Simulation summary

The (211) surface of Ra2ZrTiO6 in Fm-3m was studied in r²SCAN, where its VBM depth below vacuum equals 5.95 eV.